First-principles data

Ga5Bi (R-3m) was studied in GGA-PBE, where its computed band-gap energy equals 0.00 eV.
Within GGA-PBE, NiGa2Se4 (I-42m) (biaxially strained by -0.5% in the (001) plane) is found to have a magnetic moment per atom of 0.27 Bohr magnetons per atom.
GeSi2O6 (C2) (+1% biaxial strain in the (001) plane) was studied in HSEsol, where its computed band-gap energy equals 6.38 eV.
Within r²SCAN, CoPt2NiSi4 (Pm) (at the lattice parameters of CoPt2NiGe4) is found to have a mean NN distance of 2.376 Å and a mean first-shell distance at the Si site of 2.527 Å.
Ba2SnTiO6 (Amm2) (ε_[001] = +1.5%, uniaxial) was studied in GGA-PBEsol, where its E_strain equals 1.761 meV atom⁻¹ and its tension-positive uniaxial stress equals 2.781 GPa.
Within GGA-PBEsol, SnSiGe2 (P-4m2) is found to have a volume per atom of 25.7 Å³ per atom.
Within r²SCAN, YIn2GaAs4 (Pmm2) is found to have an electronic DOS in a window of about ±0.2 eV centered on the Fermi energy of 0.466 states/eV per atom.
NbW3Si8 (Cmmm) was studied in r²SCAN, where its electronic DOS in a window of about ±0.4 eV centered on the Fermi energy equals 0.222 states/eV per atom.
Within GGA-PBE, Cs5RbBr6 (P2/m) (ε_[100] = -2.4%, uniaxial) is found to have a volume per atom of 41.1 Å³ per atom.
WO3 (Pm-3m) was studied in PET-OMat-S (machine-learned potential) (remark: doubtful), where its energy difference ΔE with respect to the P4/nmm phase equals 0.29 meV atom⁻¹.
Ni3Sn2Bi2 (Cm) (biaxially strained by -3% in the (010) plane) was studied in GGA-PBEsol, where its E_strain equals 17.63 meV atom⁻¹ and its ⟨σ∥⟩ (tension positive) equals -5.202 GPa.
Within MACE-MPA-0 (machine-learned potential), Co6SnGeSi (P-6) is found to have a frequency of the lowest Γ-point optical mode (negative values denote imaginary frequencies) of 74.40 cm-1.